1. reaction Ti(N(CH3)2)2Cl2* → Ti(CH3NCH2)(N(CH3)2)Cl2* + H* on Al-terminated γ-TiAl(110) precovered with 3.7 N(CH3)2 per nm², 1.37 nm² cell: harmonic transition-state theory on r2SCAN+rVV10//rev-vdW-DF2 (remark: the same calculation in rev-vdW-DF2 missed its lab check on clean surfaces' barriers; the energy of spin polarization is rev-vdW-DF2's; the program warned about an electronic state; no saddle was found on the path; the slab's lower magnetic state isn't used; may be too fast, as any rise to the separated fragments isn't counted) log10 k<sub>fwd</sub> (s⁻¹) at 200 °C -4.9, log10 k<sub>fwd</sub> (s⁻¹) at 300 °C -1.6, log10 k<sub>fwd</sub> (s⁻¹) at 400 °C 0.8, log10 of the unblocked reaction probability per gas-surface encounter at 300 °C (no blocking by the layer) -14.2
2. near-interfacial O_i defect in the a-HfO<sub>2</sub>/single-layer WSe<sub>2</sub> heterostructure, 0.1 Å into the monolayer WSe2 from interface 1, bonded to 1 Hf + 1 Se at charge 0, bonded to 3 Hf at charge -2: TASK (remark: one site in one model; one charge is only metastable; includes a wider rearrangement of the stack; the defect moves or rebonds away from this site; not converged with the cell's size; its depth differs with its charge; the same calculation in HSE06 missed its lab check) trap energy above the valence band of 1L WSe<sub>2</sub>, 0/-2 transition -0.18 eV, trap energy above the valence band of 1L WSe<sub>2</sub>, -1/-2 transition -1.14 eV